| formula | symmetry | system | theory | remark | result |
|---|---|---|---|---|---|
| CuNiP₂ | #164 | - | MS2 | - | calculated band gap Eg 0.00 eV |
| CdTe₅Zn₄ | #160 | - | GGA-PBEsol | doubtful | direction-averaged optical dielectric constant 8.980; Tr(κL)/3 at 300 K 5.761 W/m-K; lattice thermal conductivity perpendicular to the c axis at 300 K 6.384 W/m-K; c-axis component of the lattice thermal conductivity tensor at 300 K 4.514 W/m-K; isotropic average of the lattice thermal conductivity tensor at 300 K in the absence of isotopic disorder 5.898 W/m-K; zero-frequency electronic refractive index (directional average) 2.997 |
| zircon (O₄SiZr) | - | biaxially strained by +1% in the (110) plane | r2SCAN-L | - | calculated direct gap Eg,dir 4.963 eV |
| Mg4NiRh | Cmmm | - | r2SCAN-L | - | enthalpy of formation -0.27 eV atom⁻¹ |